DFT results

* RbCdAs (P4/nmm): HSE06 calculated minimum direct band gap 0.90 eV, bandgap calculated with spin–orbit coupling (SOC) 0.72 eV
* Fe6CSb2 (P-3m1): r2SCAN volume 13.1 Å3/atom
* MgCa$_{3}$Ba$_{4}$Si$_{4}$ (Pm): r2SCAN calculated band-gap energy 0.42 eV
* Ni$_{2}$CuO$_{3}$ (C2/c): r2SCAN+U magnetic moment 0.00 μB per atom
* Zn2SnSiN4 (P21): r2SCAN+rVV10 calculated band-gap energy 1.86 eV
* AlSi$_{2}$C$_{2}$N (Cmc2$_{1}$): derived from diffusion Monte Carlo on cohesion (with LDA's fixed nodes) and from the RPA on formation and cohesion (on r2SCAN's orbitals) RPA underestimation of the cohesive energy 0.29 eV atom⁻¹
* InPtHf (F$\bar{4}$3m): r2SCAN E$_{f}$ -0.82 eV atom⁻¹
* Na6Li6Hf4Ti3S18 (P-1), (001) surface: r2SCAN surface energy σ 0.28 J/m^2
* MgGe$_{2}$Se$_{5}$ (P2$_{1}$): r2SCAN+rVV10 magnetic moment 0.00 μB per atom
* Fe$_{2}$Cu$_{20}$O$_{13}$ (C2): HSE06 E$_{f}$ -0.64 eV atom⁻¹
* ZrF2 (P63/mmc): HSE06 calculated minimum direct band gap 2.99 eV, bandgap calculated with spin–orbit coupling (SOC) 2.36 eV
* RuBiO$_{3}$F$_{2}$ (C2/c): r2SCAN density 6.73 g/cc, formation energy with respect to competing phases 207 meV atom⁻¹, E$_{coh}$ 4.17 eV atom⁻¹
* InRhVO6 (P-1): r2SCAN (remark: the magnetic order is undecided) largest local moment 0.42 μ_B, magnetization 0.10 T, modulus of the electron spin polarization P(E$_{F}$) 36 %, energy advantage of parallel spin alignment over the best alternative arrangement 0.0 meV per magnetic atom
* P$_{2}$O$_{5}$ (C2): r2SCAN magnetic moment 0.00 μB per atom
* tetragonal InAgS$_{2}$: r2SCANh magnetic moment 0.00 μB per atom
* Cu$_{2}$Ba$_{2}$Se$_{3}$ (R$\bar{3}$m): r2SCAN E$_{f}$ -1.32 eV atom⁻¹